Computed values

An ordered monolayer of the thiol C12H23F3S (R-SH → RS* + H*, R = 12,12,12-trifluorododecyl, H* on a surface anion) on bare rutile TiO2(110) was studied in rev-vdW-DF2 (remark: not checked against measurements; sensitive to the slab's thickness; a small difference, which magnifies errors; at one density or more, not every molecule is bonded to the surface; at one density or more, protons moved, so the layer isn't quite the equation's product), where its grafting energy per additional molecule between grafting densities of 3.49 and 3.92 nm⁻² (negative = favourable) equals -1.2 eV.
Within rev-vdW-DF2, an ordered monolayer of the sulfonic acid C4H10O3S (R-SO3H → RSO3* + H*, R = butyl, H* on a surface anion) on bare RuO2(110) (remark: not checked against measurements; r2SCAN+rVV10's magnetism here may be an artefact; a small difference, which magnifies errors; at one density or more, not every molecule is bonded to the surface; at one density or more, without spin, though the layer may be magnetic) is found to have a grafting energy per additional molecule between grafting densities of 3.40 and 5.10 nm⁻² (negative = favourable) of -0.7 eV.
Within BEEF-vdW on rev-vdW-DF2 geometries, an ordered monolayer of the carboxylic acid C8H8O2 (R-COOH → RCOO* + ½ H2, R = benzyl) on pristine W(110) (remark: not checked against measurements; a small difference, which magnifies errors) is found to have a grafting energy per additional molecule between grafting densities of 3.54 and 4.04 nm⁻² (negative = favourable) of -0.7 eV.
Within BEEF-vdW on rev-vdW-DF2 geometries, an ordered monolayer of the silanetriol C7H10O3Si (O-H* + R-Si(OH)3 → O-Si(OH)2R* + H2O, R = benzyl) on α-quartz SiO2(0001) with 9.7 geminal silanols per nm² (remark: not checked against measurements; the silanes aren't cross-linked; a small difference, which magnifies errors; at one density or more, includes a rearrangement of the surface) is found to have a grafting energy per additional molecule between grafting densities of 3.25 and 4.87 nm⁻² (negative = favourable) of 0.2 eV.